Simulation summary

Q: What does MS0 give for Ir2CuPt (Fm-3m, no. 225)?
A: The density of states N(E) averaged over approximately E_F ± 0.2 eV is 1.119 states/eV per atom and the mean Fermi velocity ⟨v_F⟩ is 2.546 10⁵ m/s.

Q: What does AM05 give for TaCo2P2 (P-3m1)?
A: The density of states N(E) averaged over approximately E_F ± 0.2 eV is 0.529 states/eV per atom.

Task: estimate the rSCAN result for MgScZn2 (Fm-3m).
Answer: density of states N(E) averaged over approximately E_F ± 0.2 eV 0.336 states/eV per atom and mean Fermi velocity ⟨v_F⟩ 7.589 10⁵ m/s

Q: What does rMS-RPBEl give for MgAu2Al (P4/mmm, no. 123)?
A: The density of states N(E) averaged over approximately E_F ± 0.2 eV is 0.255 states/eV per atom and the mean Fermi velocity ⟨v_F⟩ is 12.51 10⁵ m/s.

Q: What does PBEsol give for Hf4N3 (I4/mmm, no. 139) (on the lattice of Nb4N3)?
A: The density of states N(E) averaged over approximately E_F ± 0.2 eV is 0.431 states/eV per atom.

Q: What does r²SCAN+D3(BJ) give for Sr2CuO4 (I4/mmm, no. 139)?
A: The density of states N(E) averaged over approximately E_F ± 0.2 eV is 0.306 states/eV per atom.

Task: estimate the BEEF-vdW result for Ti2MoB2 (P4/mbm, no. 127).
Answer: density of states N(E) averaged over approximately E_F ± 0.2 eV 0.516 states/eV per atom

Task: estimate the HISS result for phi-AgIn2 (I4/mcm, no. 140) (-4.5% biaxial strain in the (110) plane).
Answer: density of states N(E) averaged over approximately E_F ± 0.2 eV 0.283 states/eV per atom and average in-plane normal stress (+ tensile, − compressive) -5.281 GPa

Q: What does r2SCAN give for Au4GeBi2S (I4/mmm, no. 139)?
A: The density of states N(E) averaged over approximately E_F ± 0.2 eV is 0.374 states/eV per atom.

Task: estimate the PBEsol result for Sr2CuSn3 (Cm).
Answer: density of states N(E) averaged over approximately E_F ± 0.2 eV 0.475 states/eV per atom, G_VRH 19.78 GPa, polycrystalline Young's modulus (Hill) 51.69 GPa, isotropically averaged Drude plasma energy 2.954 eV, bulk resistivity × MFP, directional mean 25.43 10⁻¹⁶ Ω m² and ν_H 0.307

Task: estimate the PBEsol result for BaLa3 (P4/mmm, no. 123).
Answer: density of states N(E) averaged over approximately E_F ± 0.2 eV 1.332 states/eV per atom, mean Fermi velocity ⟨v_F⟩ 3.176 10⁵ m/s, G_VRH 14.56 GPa, polycrystalline Young's modulus (Hill) 35.33 GPa, elastic stiffness constant C11 48.70 GPa and elastic stiffness constant C12 0.00 GPa

Task: estimate the HSE06 result for fcc Ag.
Answer: density of states N(E) averaged over approximately E_F ± 0.2 eV 0.233 states/eV per atom and mean Fermi velocity ⟨v_F⟩ 16.22 10⁵ m/s

Q: What does MS-PBEl give for V2Co3Ni (Cmmm, no. 65)?
A: The density of states N(E) averaged over approximately E_F ± 0.2 eV is 1.149 states/eV per atom.

Task: estimate the HSE06 result for ZrTiCo2Cu2In2 (P-4m2, no. 115).
Answer: density of states N(E) averaged over approximately E_F ± 0.2 eV 0.696 states/eV per atom

Task: estimate the r2SCAN result for Hf3Co2Cu (P4/mmm, no. 123).
Answer: density of states N(E) averaged over approximately E_F ± 0.2 eV 0.819 states/eV per atom

Task: estimate the OFR2 result for InGa2Zn (P4/mmm, no. 123).
Answer: density of states N(E) averaged over approximately E_F ± 0.2 eV 0.398 states/eV per atom

Task: estimate the BEEF-vdW result for Sr3InO (Pm-3m, no. 221) (+2% biaxial strain in the (001) plane, other dimensions held).
Answer: density of states N(E) averaged over approximately E_F ± 0.2 eV 0.878 states/eV per atom, energy relative to the unstrained structure 4.696 meV/atom and average in-plane normal stress (+ tensile, − compressive) 1.346 GPa

Task: estimate the r2SCAN result for NbNiPt (C2/c, no. 15).
Answer: density of states N(E) averaged over approximately E_F ± 0.2 eV 0.680 states/eV per atom

Q: What does LAK give for Ga2Al2BSb5 (R3m)?
A: The density of states N(E) averaged over approximately E_F ± 0.2 eV is 0.028 states/eV per atom.

Q: What does HSE06 give for WPt2Cu (P4/mmm)?
A: The density of states N(E) averaged over approximately E_F ± 0.2 eV is 0.290 states/eV per atom, the mean Fermi velocity ⟨v_F⟩ is 7.710 10⁵ m/s, the G_VRH is 116.5 GPa, the polycrystalline Young's modulus (Hill) is 300.2 GPa, the elastic stiffness constant C11 is 445.8 GPa and the elastic stiffness constant C12 is 108.6 GPa.

Q: What does r²SCAN+SOC give for TiRh2Al3 (Pm, no. 6)?
A: The density of states N(E) averaged over approximately E_F ± 0.2 eV is 0.464 states/eV per atom.

Q: What does MS2 give for LaSnN (P4/nmm, no. 129) (on the lattice of LaSnO)?
A: The density of states N(E) averaged over approximately E_F ± 0.2 eV is 0.861 states/eV per atom.

Q: What does optB88-vdW give for Li3ScAs2 (P-3m1, no. 164)?
A: The density of states N(E) averaged over approximately E_F ± 0.2 eV is 0.060 states/eV per atom.

Task: estimate the HISS result for Mo2Ru (Cmme, no. 67) (on the lattice of Mo2Ag).
Answer: density of states N(E) averaged over approximately E_F ± 0.2 eV 0.536 states/eV per atom

Q: What does HSE06+D3(BJ) give for In2Sb2S3Te3 (R-3m) (remark: doubtful)?
A: The density of states N(E) averaged over approximately E_F ± 0.2 eV is 0.175 states/eV per atom.

Q: What does optB88-vdW give for MnFe2Co3 (P2/m, no. 10)?
A: The density of states N(E) averaged over approximately E_F ± 0.2 eV is 1.482 states/eV per atom, the spin polarization near the Fermi level is 30.68 % and the highest spin magnetic moment among all atomic sites is 1.611 μ_B.

Task: estimate the LDA result for NbMnRuIr (F-43m, no. 216) (+1% biaxial strain in the (111) plane, other dimensions held).
Answer: density of states N(E) averaged over approximately E_F ± 0.2 eV 0.435 states/eV per atom, mean Fermi velocity ⟨v_F⟩ 3.879 10⁵ m/s, spin polarization near the Fermi level 28.19 % and highest spin magnetic moment among all atomic sites 3.587 μ_B

Q: What does LDA give for CaCuBN (P4/nmm)?
A: The density of states N(E) averaged over approximately E_F ± 0.2 eV is 0.253 states/eV per atom.

Q: What does PBEsol give for Sc2ZrTe4 (Cmmm)?
A: The density of states N(E) averaged over approximately E_F ± 0.2 eV is 0.601 states/eV per atom, the G_VRH is 34.17 GPa, the polycrystalline Young's modulus (Hill) is 84.80 GPa, the ν_H is 0.241, the longitudinal sound speed in the polycrystalline material is 4.037 km s⁻¹ and the transverse acoustic velocity v_T in polycrystalline form is 2.359 km s⁻¹.

Q: What does HSE12s+SOC give for LuCuGe (P63/mmc, no. 194)?
A: The density of states N(E) averaged over approximately E_F ± 0.2 eV is 0.170 states/eV per atom.

Task: estimate the r2SCAN result for CrCu8 (I4/mmm).
Answer: density of states N(E) averaged over approximately E_F ± 0.2 eV 0.326 states/eV per atom, spin polarization near the Fermi level -7.09 % and highest spin magnetic moment among all atomic sites 3.553 μ_B

Q: What does vdW-DF3-opt2 give for Pd3InC (Pm-3m)?
A: The density of states N(E) averaged over approximately E_F ± 0.2 eV is 0.391 states/eV per atom.